First-principles data

Within HSE06, O-deficient site (V_O) with added N close to the a-SiO₂/a-InGaZnO₄ interface (d_int = 1.3 Å (in a-InGaZnO₄, from interface #1)) (remark: one site in one model; the passivant doesn't stay bonded at the defect; this method missed its lab check) is found to have an A_iso(14N) of the atom with the highest spin population, q = +3 of 31.5 MHz. an O-vacancy complex with 2 N in place of 2 neighboring O, near the interface between amorphous Al₂O₃ and the amorphous InGaZnO₄ beneath it (d_int = 6.4 Å (in a-InGaZnO₄, from interface #1)) was studied in HSE06 (remark: one site in one model; this method missed its lab check), where its A_iso(14N) of the atom with the highest spin population, q = +1 equals 25.8 MHz.